DFT results

With r2SCAN meta-GGA, we obtain for V6WRu (P4/mmm) (remark: the magnetic order is undecided) a magnetic moment of 0.0 μB/atom.
With r2SCAN meta-GGA, we obtain for barium metatantalate (P6₃/mcm) a volume of 16 Å³/atom.
With r²SCAN+rVV10, we obtain for Ir₈KNaSi₈Sr₃ (I4mm) a density of 8.86 g/cm³, an energy above competing phases of 54 meV/atom, a cohesive energy of 5.88 eV/atom and a states at Fermi level of 0.33 per eV per atom.
Calculations on Cu2ScInO4 (P2/m) (element: In) with r²SCAN, with a core hole yield a mean In 3d5/2 binding energy with a core hole of 444.12 eV and a range of the In 3d5/2 binding energies over the sites of 0.00 eV.
Calculations on lithium magnesium telluride (Li₆MgTe₄) (Cmcm) (gap: HSE06, wavelength: 589, thickness: 500) with r²SCAN+rVV10 with independent particles and HSE06's gap, at long wavelengths yield a long-wave refractive index by independent particles of 2.19 and a long-wave birefringence by independent particles of 0.022.
Calculations on hafnium tin fluoride (HfSn₂F₈) (C2/m) with r²SCAN+rVV10 yield a density of 5.15 g/cm³, an energy above competing phases of 44 meV/atom and a cohesive energy of 5.05 eV/atom.
With r2SCAN meta-GGA, we obtain for lead gadolinium indium oxide (PbGd₁₂In₃O₂₄) (R-3) (remark: the magnetic order is undecided) a magnetic moment of 0.0 μB/atom.
With r2SCAN meta-GGA, we obtain for Ta6B4C5 (C2/m) (rich: C) a surface energy of the lowest termination of the easiest face at the C-rich limit of 1.44 J/m² and a work function of the lowest termination of the easiest face at the C-rich limit of 6.48 eV.
With r2SCAN meta-GGA, we obtain for magnesium beryllium fluoride (MgBe₂F₆) (C2/c) a volume of 12 Å³/atom.
With HSE06 hybrid DFT, we obtain for AgAlS₄Si (I-4) a calculated band gap of 3.7 eV.
Calculations on intermetallic PtTlPb (P4/nmm) with r²SCAN+rVV10 yield a bulk modulus of 79 GPa.
Calculations on niobyl phosphate (Cmc2₁) with r2SCAN meta-GGA yield a magnetic moment of 0.0 μB/atom.